| crystal | symmetry | theory | remark | result |
|---|---|---|---|---|
| ZrAs | Fm3̄m | r²SCAN | - | interband contribution to ε2 at 0.5 eV 29; interband contribution to ε2 at 0.75 eV 14; interband contribution to ε2 at 1 eV 10; interband contribution to ε2 at 1.25 eV 8.7; interband contribution to ε2 at 1.5 eV 7.8; interband contribution to ε2 at 2 eV 8.4 |
| Sr2CuSi3 | Fmmm | r²SCAN | metallic, and in good metals electrons carry most of the heat | bulk-to-shear modulus ratio 1.23; speed of sound (longitudinal) 5.92 km s⁻¹; shear wave velocity 3.70 km s⁻¹; average sound speed v_avg 4.07 km s⁻¹; characteristic Debye temperature Θ 429 K; κph,min 0.93 W/(m·K) |